formula, space group, functional, result
Pt3Ni7, #12, r2SCAN, nearest neighbours (Ni–Pt) 2.52 Å; nearest neighbours (Ni–Ni) 2.54 Å
MnSc2GeSi, #12, r2SCAN, resistivity times mean free path along worst axis 75.6 ×10⁻¹⁶ Ω m²
C13H13CuKN2O3S, #2, r2SCAN+rVV10, mean Bader basin volume (K) 20.8 Å³; mean Bader basin volume (Cu) 10.9 Å³; mean Bader basin volume (C) 9.3 Å³; mean Bader basin volume (O) 16.3 Å³; mean Bader basin volume (N) 14.2 Å³; mean Bader basin volume (H) 6.5 Å³
V3W3Ge2, R32, r2SCAN, "electrons per atom (filled shells, V 3d) 4.0; band centre from the Fermi level (filled shells, V 3d) -2.04 eV; electrons per atom (filled shells, W 5d) 5.1; band centre from the Fermi level (filled shells, W 5d) -2.82 eV; electrons per atom (filled shells, Ge 4s) 1.3; band centre from the Fermi level (filled shells, Ge 4s) -10.23 eV"
Zr3Ir2CuZnAl2, Amm2, r2SCAN, unscreened plasma energy of free electrons 3.62 eV; least unscreened plasma energy over polarisations 1.81 eV; lowest plasmon 16.50 eV; plasmonic quality −ε1/ε2 at 633 nm 0.02; sunlight absorbed by an opaque piece 41 %; daylight through a 10 nm film 18 %
SnKFrS3, #12, r2SCAN+rVV10, nearest neighbours (Sn–S) 2.33 Å; nearest neighbours (K–S) 3.13 Å; nearest neighbours (Fr–S) 3.51 Å
MgLaSi, #129, r2SCAN, interband ε2 (0.5 eV) 15; interband ε2 (0.75 eV) 14; interband ε2 (1 eV) 14; interband ε2 (1.25 eV) 15; interband ε2 (1.5 eV) 15; interband ε2 (2 eV) 26
Pd2MgBa, #59, r2SCAN, volume 25.2 Å³ per atom